Calculated properties

Ni2FeGe in No. 123, (001) plane strained biaxially by -2%; LDA (VWN) (remark: not the ground state); magnetic moment: 0.55 μB/atom
NiO in P63/mmc; HSE03; magnetic moment: 0.00 μB/atom
Mn8Rb3O17 in No. 8; PBE+U; magnetic moment: 0.89 μB/atom
Ni5CoFe6 in No. 123; DFT-LDA; magnetic moment: 1.56 μB/atom
TiHfBaEuO6 in No. 216, (001) plane strained biaxially by -2%; r2SCAN meta-GGA; magnetic moment: 0.70 μB/atom
SbVSe4 in No. 187, constrained to the SbVS4 lattice; DFT-LDA; magnetic moment: 0.10 μB/atom
alpha-CoSO4, +2.4% biaxial strain parallel to (100), zero out-of-plane strain; r2SCAN meta-GGA; magnetic moment: 0.50 μB/atom
thiospinel V2CuS4, P = 6 GPa; DFT (PBEsol); magnetic moment: 0.00 μB/atom
NiCoNa2O4 in No. 7; PBE+U; magnetic moment: 0.88 μB/atom
VCrO4 in No. 65, initial space group Cmmm; rSCAN; magnetic moment: 0.50 μB/atom
VZrN2 in No. 25; r2SCAN meta-GGA; magnetic moment: 0.25 μB/atom
Fe2RuScO6 in No. 146, shear strain of +2.25% between the [0001] and [11-20] directions; DFT (PBEsol); magnetic moment: 0.10 μB/atom